{"formula": "trirutile ZnTa2O6", "case": "Cl_O center, Wyckoff position 4f (0.31, 0.31, 0), growth conditions most favorable for the defect", "xc": "r²SCAN with HSE06 band edges", "remark": "further charges may be stable", "formation energy (EF = Eg/2) [eV]": 0.87}
{"formula": "rhombohedral AlSnSe", "sg": "R-3m, #166", "xc": "HSE06+SOC", "intrinsic thermopower at 300 K [μV/K]": -11, "intrinsic thermopower at 600 K [μV/K]": -18}
{"formula": "tetragonal Rh4Pt4Sn", "sg": "I4/mmm, #139", "xc": "r2SCAN meta-GGA", "EFG tensor eigenvalue Vzz for Rh [×10²¹ V/m²]": -0.48, "η of the EFG at Rh": 0.20, "EFG tensor eigenvalue Vzz for Pt [×10²¹ V/m²]": 3.08, "η of the EFG at Pt": 0.09}
{"formula": "tetragonal La5Y4Mg", "sg": "P4/mmm, #123", "xc": "r2SCAN meta-GGA", "EFG tensor eigenvalue Vzz for Mg [×10²¹ V/m²]": -0.08, "η of the EFG at Mg": 0.00, "Mg quadrupolar coupling magnitude [MHz]": 0.387, "highest Mg NQR frequency [MHz]": 0.116}